Simulation summary

r²SCAN predicts that MgPdSn3 in C2/m has a mean Bader charge (Mg) of 1.52 e, a mean Bader charge (Pd) of -1.35 e and a mean Bader charge (Sn) of -0.05 e.